C18H42N4O4 (P-1) / r²SCAN+rVV10 / ⟨V$_{Bader}$⟩(C): 7.6 Å3 / ⟨V$_{Bader}$⟩(H): 5.7 Å3 / ⟨V$_{Bader}$⟩(O): 16.0 Å3 / ⟨V$_{Bader}$⟩(N): 16.7 Å3
WHfB$_2$ (Amm2) / r²SCAN / ⟨V$_{Bader}$⟩(Hf): 11.6 Å3 / ⟨V$_{Bader}$⟩(W): 15.3 Å3 / ⟨V$_{Bader}$⟩(B): 9.3 Å3
IrPdO$_4$ (P2/m) / r²SCAN / ⟨V$_{Bader}$⟩(Pd): 11.3 Å3 / ⟨V$_{Bader}$⟩(Ir): 11.7 Å3 / ⟨V$_{Bader}$⟩(O): 10.2 Å3
Ni6Pt12Cu (R-3) / r²SCAN / ⟨V$_{Bader}$⟩(Ni): 10.1 Å3 / ⟨V$_{Bader}$⟩(Pt): 16.1 Å3 / ⟨V$_{Bader}$⟩(Cu): 9.9 Å3
InCu$_2$F$_8$ (C2/m) / r²SCAN / ⟨V$_{Bader}$⟩(Cu): 8.0 Å3 / ⟨V$_{Bader}$⟩(In): 11.2 Å3 / ⟨V$_{Bader}$⟩(F): 13.3 Å3
BiPbLiCl$_6$ (P$\bar{3}$1c) / r²SCAN+rVV10 / ⟨V$_{Bader}$⟩(Li): 3.7 Å3 / ⟨V$_{Bader}$⟩(Pb): 24.4 Å3 / ⟨V$_{Bader}$⟩(Bi): 20.2 Å3 / ⟨V$_{Bader}$⟩(Cl): 32.4 Å3
AgLa$_2$LiO$_2$S$_2$ (P$\bar{4}$m2) / r²SCAN / ⟨V$_{Bader}$⟩(Li): 3.5 Å3 / ⟨V$_{Bader}$⟩(Ag): 21.0 Å3 / ⟨V$_{Bader}$⟩(La): 19.6 Å3 / ⟨V$_{Bader}$⟩(O): 13.1 Å3 / ⟨V$_{Bader}$⟩(S): 28.1 Å3
CaSbS$_2$F (P4/nmm) / r²SCAN+rVV10 / ⟨V$_{Bader}$⟩(Ca): 12.3 Å3 / ⟨V$_{Bader}$⟩(Sb): 21.0 Å3 / ⟨V$_{Bader}$⟩(S): 27.6 Å3 / ⟨V$_{Bader}$⟩(F): 12.5 Å3
CuFr$_2$H$_3$ (C2/c) / r²SCAN / ⟨V$_{Bader}$⟩(Fr): 45.1 Å3 / ⟨V$_{Bader}$⟩(Cu): 19.8 Å3 / ⟨V$_{Bader}$⟩(H): 14.5 Å3
ordered Ba$_3$BiI$_{0.5}$Br$_{1.5}$ (C2/m) / r²SCAN+rVV10 / ⟨V$_{Bader}$⟩(Ba): 31.6 Å3 / ⟨V$_{Bader}$⟩(Bi): 59.6 Å3 / ⟨V$_{Bader}$⟩(I): 51.6 Å3 / ⟨V$_{Bader}$⟩(Br): 41.8 Å3
Sn$_4$Rh$_3$Sr$_2$ (Fmmm) / r²SCAN / ⟨V$_{Bader}$⟩(Sr): 19.0 Å3 / ⟨V$_{Bader}$⟩(Rh): 21.4 Å3 / ⟨V$_{Bader}$⟩(Sn): 26.8 Å3
AgTiZr$_2$O (P4/mmm) / r²SCAN / ⟨V$_{Bader}$⟩(Zr): 16.2 Å3 / ⟨V$_{Bader}$⟩(Ti): 13.6 Å3 / ⟨V$_{Bader}$⟩(Ag): 26.3 Å3 / ⟨V$_{Bader}$⟩(O): 10.1 Å3